octalithium stannate (Li$_{8}$SnO$_{6}$) [R$\bar{3}$, no. 148], biaxial ε$_{∥}$ = -1%, (10$\bar{1}$0) plane by PET-OMat-S (machine-learned potential) -> strain energy 1.054 meV/atom, average in-plane stress (tensile positive) -1.946 GPa
rock-salt LaAs [Fm-3m], -0.5% uniaxial strain along [111] by revPBE+D3(BJ) -> strain energy 0.179 meV/atom, uniaxial stress σ (positive in tension) -0.390 GPa
CuSr$_{2}$O$_{4}$ [I4/mmm, no. 139], +3% strain along the [001] axis, no transverse cell relaxation by vdW-DF -> strain energy 6.471 meV/atom, uniaxial stress σ (positive in tension) 4.410 GPa
In$_{6}$N$_{2}$As$_{3}$Sb [P3m1, no. 156], -3% strain applied along the [11$\bar{2}$0] axis by DFT-LDA -> strain energy 3.738 meV/atom, uniaxial stress σ (positive in tension) -1.623 GPa
Ga$_{3}$InP$_{4}$ [R3m, no. 160], biaxial ε$_{∥}$ = +3%, (0001) plane by PET-OMAD-S (machine-learned potential) -> strain energy 17.91 meV/atom, average in-plane stress (tensile positive) 4.308 GPa
Al$_{2}$GaPAs$_{2}$ [I$\bar{4}$m2, no. 119], +3% biaxial strain parallel to (001), zero out-of-plane strain by GGA-PBE -> strain energy 18.85 meV/atom, average in-plane stress (tensile positive) 4.235 GPa
GaIn$_{3}$Sb$_{4}$ [Cm, no. 8], biaxial ε$_{∥}$ = -1%, (001) plane by MACE-MPA-0 (machine-learned potential) -> strain energy 1.373 meV/atom, average in-plane stress (tensile positive) -0.645 GPa
Zn3SSe2 [P3m1], +1% uniaxial strain along [1-100], other dimensions held by Stillinger-Weber (force field) -> strain energy 0.781 meV/atom, uniaxial stress σ (positive in tension) 1.147 GPa
Cu2AlGaO4 [P-3m1], -1% biaxial strain in the (0001) plane by TPSS -> strain energy 2.604 meV/atom, average in-plane stress (tensile positive) -3.241 GPa
2H-gallium monoarsenide, +3.6% strain along the [0001] axis, no transverse cell relaxation by MACE-MPA-0 (machine-learned potential) -> strain energy 12.04 meV/atom, uniaxial stress σ (positive in tension) 4.286 GPa
orthorhombic NiMnGe [Pnma, no. 62], +3.6% strain along the [010] axis, no transverse cell relaxation by PET-OMat-S (machine-learned potential) -> strain energy 8.153 meV/atom, uniaxial stress σ (positive in tension) 5.231 GPa
Zn$_{2}$GeSiN$_{4}$ [Pc, no. 7], biaxial ε$_{∥}$ = +2.25%, (001) plane by GGA-PBEsol (remark: doubtful) -> strain energy 12.70 meV/atom
chalcopyrite zinc germanium diarsenide [I$\bar{4}$2d, no. 122], biaxial ε$_{∥}$ = +1.5%, (001) plane by GGA-PBEsol -> strain energy 3.072 meV/atom, average in-plane stress (tensile positive) 1.487 GPa
PdPt2Ni [Pmmm], -1.2% uniaxial strain along [010] by DFT-LDA (remark: doubtful) -> strain energy 0.742 meV/atom, uniaxial stress σ (positive in tension) -1.502 GPa
ZnGaPS [R3m], -1% biaxial strain in the (0001) plane by SevenNet-l3i5 (machine-learned potential) -> strain energy 1.796 meV/atom, average in-plane stress (tensile positive) -1.418 GPa
WHfO$_{5}$ [Pm, no. 6], biaxial ε$_{∥}$ = -0.75%, (100) plane by SevenNet-0 (machine-learned potential) -> strain energy 0.786 meV/atom, average in-plane stress (tensile positive) -1.240 GPa
VNbTa$_{2}$O$_{10}$ [Pm, no. 6], biaxial ε$_{∥}$ = -1%, (100) plane by PET-OMat-S (machine-learned potential) -> strain energy 3.502 meV/atom, average in-plane stress (tensile positive) -3.987 GPa
BiSbS$_{3}$, free-standing 2D crystal, under an in-plane biaxial strain of +0.8% by GGA-PBE -> strain energy 0.958 meV/atom, mean in-plane 2D stress (positive = tensile) 0.747 N/m
LiInHf2O6 [R3], -1% uniaxial strain along [0001] by MACE-MPA-0 (machine-learned potential) -> strain energy 0.585 meV/atom, uniaxial stress σ (positive in tension) -1.495 GPa
AlZnCuMn [P4mm, no. 99], under +1.12% shear between [100] and [001] by PET-OMat-S (machine-learned potential) -> strain energy 0.477 meV/atom, shear stress τ 1.039 GPa
rhombohedral graphite (carbon) [R$\bar{3}$m, no. 166], +2% biaxial strain parallel to (0001), zero out-of-plane strain by GFN1-xTB (tight binding) -> strain energy 30.23 meV/atom, average in-plane stress (tensile positive) 26.95 GPa
W2GeSi3 [Cmmm], -1% uniaxial strain along [100] by SevenNet-0 (machine-learned potential) -> strain energy 0.543 meV/atom, uniaxial stress σ (positive in tension) -1.242 GPa
NiPtFeMn [Pmm2, no. 25], biaxial ε$_{∥}$ = +3%, (010) plane by PET-OMat-S (machine-learned potential) -> strain energy 9.905 meV/atom, average in-plane stress (tensile positive) 4.020 GPa
Nb$_{2}$TaN$_{3}$ [R32, no. 155], -3% biaxial strain parallel to (0001), zero out-of-plane strain by GGA-PBEsol -> strain energy 55.48 meV/atom, average in-plane stress (tensile positive) -29.33 GPa